Simulation summary

GGA-PBE run on LaRu2Si2 [I4/mmm], neutral Si vacancy, 25-atom cell finished: near-Fermi-level density of states (DOS, window half-width ≈ 0.4 eV) = 0.620 states/eV per atom
TPSS run on IrTiSi2 [P21/m, #11] finished: near-Fermi-level density of states (DOS, window half-width ≈ 0.4 eV) = 0.539 states/eV per atom